Calculated properties

With r2SCAN, we obtain for orthorhombic SnPdS [Pca2_1] a bulk modulus B0 of 104 GPa. Calculations on GdCu3Mn4O12 [Im-3] with r2SCAN+U yield a bulk modulus B0 of 218 GPa. Calculations on tetragonal AuPtNb2 [P4/mmm] with r2SCAN yield a bulk modulus B0 of 218 GPa. Calculations on tetragonal TcK2CsO4 [I-42m] with r2SCAN yield a bulk modulus B0 of 33 GPa. Calculations on scheelite-type sodium metaperiodate with r2SCAN yield a bulk modulus B0 of 34 GPa. With r2SCAN, we obtain for Mg3Pt2In [Fd-3m] a bulk modulus B0 of 94 GPa. With r2SCAN, we obtain for orthorhombic Pd6NiMn2 [Fmmm] a bulk modulus B0 of 159 GPa. With r2SCAN, we obtain for hexagonal Ga5Zn3Ba4 [P-6m2] a bulk modulus B0 of 38 GPa. Calculations on monoclinic TlK2As [P2_1/m] with r2SCAN+rVV10 yield a bulk modulus B0 of 18 GPa. With r2SCAN, we obtain for ScZrIr6 [P4/mmm] a bulk modulus B0 of 276 GPa. With r2SCAN, we obtain for FeRh5Pt4 [P4/mmm] a bulk modulus B0 of 261 GPa. With r2SCAN, we obtain for tetragonal ordered Ba0.8Sr0.2Mg [P4/mmm] a bulk modulus B0 of 17 GPa. Calculations on tetragonal InNi4 [I4/m] with r2SCAN yield a bulk modulus B0 of 170 GPa. Calculations on rhombohedral CuPt2Mg4 [R-3m] with r2SCAN yield a bulk modulus B0 of 90 GPa. Calculations on triclinic MnInB2O6 [P-1] with r2SCAN+U yield a bulk modulus B0 of 166 GPa. Calculations on triclinic C10H8BiCl3N2 [P-1] with r2SCAN+rVV10 yield a bulk modulus B0 of 20 GPa.